First-principles data

transition-state theory on r2SCAN+rVV10 gives the reaction O-H* + MoO2Cl2 → O-MoO2Cl* + HCl on hydroxylated m-HfO<sub>2</sub>(-111) (2.3 terminal OH/nm², 2.3 bridging OH/nm²) (at a gas pressure of 10 Pa, in a 1.31 nm² simulation cell) (remark: this method missed its lab check on sticking probabilities; a lower path may exist; with estimated vibrations) a log10 of the site-normalized net reaction rate in s⁻¹ at 150 °C, with competing channels neglected of 4.3, a log10 of the site-normalized net reaction rate in s⁻¹ at 250 °C, with competing channels neglected of 4.2, a log10 of the site-normalized net reaction rate in s⁻¹ at 350 °C, with competing channels neglected of 4.2 and a log10 of the site-normalized net reaction rate in s⁻¹ at 450 °C, with competing channels neglected of 4.1.